DFT results

When OsLi₂O₄ (No. 2) is calculated with r2SCAN meta-GGA, the distance to the next valence band of its spin is 0.09 eV.
When CoLa₂F₈ (No. 12) is calculated with r2SCAN+U, the distance to the next valence band of its spin is 0.20 eV and the distance to the valence top of the other spin is 0.81 eV.
When V₄CrMnO₁₂ (No. 1) is calculated with r2SCAN+U, the distance to the next valence band of its spin is 1.04 eV.
We ran r2SCAN+U on In₂CeRbBr₆ (No. 146) and found that its distance to the next valence band of its spin is 0.13 eV and its distance to the valence top of the other spin is 0.13 eV.
We ran r2SCAN+U on V₂NiO₆ (No. 12) and found that its distance to the next valence band of its spin is 0.28 eV.
When UPaK₂S₆ (No. 123) is calculated with r2SCAN+rVV10, the distance to the next valence band of its spin is 0.00 eV.
We ran r2SCAN+U on ScMn₂O₄ (No. 74) and found that its distance to the next valence band of its spin is 0.25 eV.
We ran r2SCAN meta-GGA on Rb2SrPuO4 (P2/m) and found that its distance to the next valence band of its spin is 0.13 eV.
We ran r2SCAN+U on Ce₂SF₄ (No. 166) and found that its distance to the next valence band of its spin is 0.01 eV and its distance to the valence top of the other spin is 1.23 eV.
We ran r2SCAN+U on Cr₂FeBaO₈ (No. 2) and found that its distance to the next valence band of its spin is 1.44 eV.
When La2Mn2O3Se2 (I4/mmm) is calculated with r2SCAN meta-GGA, the distance to the next valence band of its spin is 0.58 eV.
We ran r2SCAN meta-GGA on RuSrSbO₆ (No. 149) and found that its distance to the next valence band of its spin is 0.04 eV.